Calculated properties

When *AlH$_{3}$ → *AlH$_{2}$ + *H on RuAl(100) (Al-terminated) is calculated with harmonic transition-state theory on r2SCAN+rVV10//rev-vdW-DF2 (remark: the same calculation in rev-vdW-DF2 missed its lab check on barriers), the log10 k$_{fwd}$ (s⁻¹) at 200 °C is 2.2, the log10 k$_{fwd}$ (s⁻¹) at 300 °C is 4.1, the log10 k$_{fwd}$ (s⁻¹) at 400 °C is 5.5, the log10 of the reverse reaction rate per site in s⁻¹ at unit coverages and 300 °C is 9.4 and the base-10 logarithm of the reactive sticking coefficient at 300 °C is 0.0.
We ran harmonic transition-state theory on optB88-vdW//rev-vdW-DF2 on the dissociation step *Mo(PF$_{3}$)$_{6}$ → *Mo(PF$_{3}$)$_{5}$ + *PF$_{3}$ on the (110) facet of Mo (remark: the same calculation in rev-vdW-DF2 missed its lab check on barriers; only an estimate, as no saddle converged; a reactant or product has no intact minimum; further bonds break past the saddle) and found that its log10 k$_{fwd}$ (s⁻¹) at 200 °C is 2.6, its log10 k$_{fwd}$ (s⁻¹) at 300 °C is 4.3, its log10 k$_{fwd}$ (s⁻¹) at 400 °C is 5.5 and its base-10 logarithm of the reactive sticking coefficient at 300 °C is -8.8.
When RhCl(PF₃)₂* + Si* → Rh(PF₃)₂* + SiCl* over Rh(111) at an Si precoverage of 10.2 per nm² (simulation cell of 1.57 nm² in the surface plane) is calculated with harmonic transition-state theory on optB88-vdW//rev-vdW-DF2 (remark: the same calculation in rev-vdW-DF2 missed its lab check on clean surfaces' barriers; an adsorbed state may be short-lived; it may split as it lands; the surface itself rearranges; the barrier may be too low, as DFT didn't follow the whole path; may be too fast, as any rise to the separated fragments isn't counted), the log10 of the forward rate constant in site⁻¹ s⁻¹ at 200 °C and unit coverages is 7.8, the log10 of the forward rate constant in site⁻¹ s⁻¹ at 300 °C and unit coverages is 8.6 and the log10 of the forward rate constant in site⁻¹ s⁻¹ at 400 °C and unit coverages is 9.3.
When the elementary step CH$_{3}$NH* → CH$_{2}$NH* + H* at the Hf/N-terminated (100) surface of HfN is calculated with harmonic transition-state theory on optB88-vdW//rev-vdW-DF2 (remark: the same calculation in rev-vdW-DF2 missed its lab check on barriers; the program warned about an electronic state), the log10 k$_{fwd}$ (s⁻¹) at 200 °C is 5.8, the log10 k$_{fwd}$ (s⁻¹) at 300 °C is 7.1, the log10 k$_{fwd}$ (s⁻¹) at 400 °C is 8.0 and the log10 of the reverse reaction rate per site in s⁻¹ at unit coverages and 300 °C is 5.7.
When the reaction AlCpCl* → AlCl* + (Cp)* on Al-terminated Al3Ti(110) is calculated with harmonic transition-state theory on RPBE//rev-vdW-DF2, the log10 k$_{fwd}$ (s⁻¹) at 200 °C is 6.8, the log10 k$_{fwd}$ (s⁻¹) at 300 °C is 7.9, the log10 k$_{fwd}$ (s⁻¹) at 400 °C is 8.6 and the log10 of the reverse reaction rate per site in s⁻¹ at unit coverages and 300 °C is 9.3.
When CHCHCH* → C$_{2}$H$_{2}$* + CH* on Al/Rh-terminated RhAl(110) is calculated with harmonic transition-state theory on r2SCAN+rVV10//rev-vdW-DF2 (remark: the same calculation in rev-vdW-DF2 missed its lab check on barriers; the saddle has no imaginary mode on a rigid slab; the barrier may be too low, as DFT didn't follow the whole path), the log10 k$_{fwd}$ (s⁻¹) at 200 °C is 0.2, the log10 k$_{fwd}$ (s⁻¹) at 300 °C is 2.5, the log10 k$_{fwd}$ (s⁻¹) at 400 °C is 4.1 and the log10 of the reverse reaction rate per site in s⁻¹ at unit coverages and 300 °C is 1.7.
When the reaction C2H4* → 2 CH2* on Ni-terminated δ-Ni2Si(100) (axes b < a < c) is calculated with harmonic transition-state theory on RPBE//rev-vdW-DF2, the log10 k$_{fwd}$ (s⁻¹) at 200 °C is -8.3, the log10 k$_{fwd}$ (s⁻¹) at 300 °C is -4.8, the log10 k$_{fwd}$ (s⁻¹) at 400 °C is -2.3, the log10 of the reverse reaction rate per site in s⁻¹ at unit coverages and 300 °C is 5.1 and the base-10 logarithm of the reactive sticking coefficient at 300 °C is -14.4.
We ran harmonic transition-state theory on r2SCAN+rVV10//rev-vdW-DF2 on the reaction Al(CH3CH(CH2)CH3)3Cl* + NiCl* → Al(CH3CH(CH2)CH3)2Cl* + Ni(CH3CH(CH2)CH3)Cl* on Al/Ni-terminated NiAl(110) (remark: the same calculation in rev-vdW-DF2 missed its lab check on barriers; only an estimate, as no saddle converged) and found that its log10 of the forward rate constant in site⁻¹ s⁻¹ at 200 °C and unit coverages is 10.8, its log10 of the forward rate constant in site⁻¹ s⁻¹ at 300 °C and unit coverages is 11.3, its log10 of the forward rate constant in site⁻¹ s⁻¹ at 400 °C and unit coverages is 11.6 and its log10 of the reverse reaction rate per site in s⁻¹ at unit coverages and 300 °C is -0.3.
We ran harmonic transition-state theory on optB88-vdW//rev-vdW-DF2 on the H-transfer step from adsorbed SiHBr$_{3}$ to the W(110) surface, SiHBr$_{3}$* → SiBr$_{3}$* + H* (remark: the same calculation in rev-vdW-DF2 missed its lab check on barriers; it probably has a faster way to split; the saddle is mainly another motion than the bond's breaking) and found that its log10 k$_{fwd}$ (s⁻¹) at 200 °C is 10.4, its log10 k$_{fwd}$ (s⁻¹) at 300 °C is 10.7, its log10 k$_{fwd}$ (s⁻¹) at 400 °C is 10.9, its log10 of the reverse reaction rate per site in s⁻¹ at unit coverages and 300 °C is -7.6 and its base-10 logarithm of the reactive sticking coefficient at 300 °C is 0.0.
We ran harmonic transition-state theory on optB88-vdW//rev-vdW-DF2 on the reaction SiH$_{2}$Cl$_{2}$* → SiHCl$_{2}$* + H* on Ru/Si-terminated CsCl-type RuSi(110) (remark: the same calculation in rev-vdW-DF2 missed its lab check on barriers; it probably has a faster way to split) and found that its log10 k$_{fwd}$ (s⁻¹) at 200 °C is 10.8, its log10 k$_{fwd}$ (s⁻¹) at 300 °C is 11.3, its log10 k$_{fwd}$ (s⁻¹) at 400 °C is 11.7, its log10 of the reverse reaction rate per site in s⁻¹ at unit coverages and 300 °C is 10.1 and its base-10 logarithm of the reactive sticking coefficient at 300 °C is 0.0.
We ran harmonic transition-state theory on rev-vdW-DF2 on the reaction Ru(EtCp)2* → Ru(EtCp)* + (EtCp)* on Ru(0001) precovered with 5.0 H per nm² (in-plane cell area 1.59 nm²) (remark: this method missed its lab check on clean surfaces' barriers; the search may have missed a lower arrangement of the layer; a lower path, on which other bonds change too, may exist; the path may rise further; only an estimate, as no saddle converged; may be too fast, as any rise to the separated fragments isn't counted) and found that its log10 k$_{fwd}$ (s⁻¹) at 200 °C is -4.5, its log10 k$_{fwd}$ (s⁻¹) at 300 °C is -1.4, its log10 k$_{fwd}$ (s⁻¹) at 400 °C is 0.9 and its base-10 logarithm of the reaction probability per incident gas molecule at 300 °C, if not blocked by the layer is -6.5.
We ran harmonic transition-state theory on r2SCAN+rVV10//rev-vdW-DF2 on the reaction CH3NH* → CH3N* + H* on Si-terminated IrSi(011) (axes b < a < c) (remark: the same calculation in rev-vdW-DF2 missed its lab check on barriers) and found that its log10 k$_{fwd}$ (s⁻¹) at 200 °C is -2.1, its log10 k$_{fwd}$ (s⁻¹) at 300 °C is 0.4, its log10 k$_{fwd}$ (s⁻¹) at 400 °C is 2.1 and its log10 of the reverse reaction rate per site in s⁻¹ at unit coverages and 300 °C is 7.8.
We ran harmonic transition-state theory on r2SCAN+rVV10//rev-vdW-DF2 on the reaction Si2H6* → 2 SiH3* on Si-terminated tetragonal MoSi2(112) precovered with 12.1 O per nm² (1.24 nm² cell) (remark: the same calculation in rev-vdW-DF2 missed its lab check on clean surfaces' barriers; the surface itself rearranges; the layer has a lower arrangement that the search missed; the layer rearranges into a lower form than its reference; may include a further rebuilding of the surface; only an estimate, as no saddle converged) and found that its log10 k$_{fwd}$ (s⁻¹) at 200 °C is -11.0, its log10 k$_{fwd}$ (s⁻¹) at 300 °C is -7.0, its log10 k$_{fwd}$ (s⁻¹) at 400 °C is -4.3 and its log10 of the reverse reaction rate per site in s⁻¹ at unit coverages and 300 °C is -6.9.
We ran harmonic transition-state theory on RPBE//rev-vdW-DF2 on C$_{2}$H$_{6}$_ad → 2 CH$_{3}$_ad on N/Ti-terminated TiN(100) (remark: the reactant is unbound in this method, so this means little) and found that its log10 k$_{fwd}$ (s⁻¹) at 200 °C is -20.9, its log10 k$_{fwd}$ (s⁻¹) at 300 °C is -15.2 and its log10 k$_{fwd}$ (s⁻¹) at 400 °C is -11.1.
When the H-transfer step from adsorbed CH$_{3}$CH$_{2}$C(O)CHCHCHCH to the Ir(111) surface, CH$_{3}$CH$_{2}$C(O)CHCHCHCH* → CH$_{3}$CHC(O)CHCHCHCH* + H* is calculated with harmonic transition-state theory on r2SCAN+rVV10//rev-vdW-DF2 (remark: the same calculation in rev-vdW-DF2 missed its lab check on barriers), the log10 k$_{fwd}$ (s⁻¹) at 200 °C is 9.4, the log10 k$_{fwd}$ (s⁻¹) at 300 °C is 9.9, the log10 k$_{fwd}$ (s⁻¹) at 400 °C is 10.2 and the log10 of the reverse reaction rate per site in s⁻¹ at unit coverages and 300 °C is 4.6.
We ran harmonic transition-state theory on r2SCAN+rVV10//rev-vdW-DF2 on the reaction SiCH2CHCH2* → CH2CHCH2* + Si* on Si-terminated NiSi2(111) (remark: the same calculation in rev-vdW-DF2 missed its lab check on barriers) and found that its log10 k$_{fwd}$ (s⁻¹) at 200 °C is 3.7, its log10 k$_{fwd}$ (s⁻¹) at 300 °C is 5.4, its log10 k$_{fwd}$ (s⁻¹) at 400 °C is 6.7 and its log10 of the reverse reaction rate per site in s⁻¹ at unit coverages and 300 °C is 5.8.